Calculated properties

| crystal | symmetry | case | functional | theoretical band gap [eV] |
|---|---|---|---|---|
| LuBiO4 | P2/c | start: r²SCAN | GW (G₀W₀@r2SCAN) | 2.05 |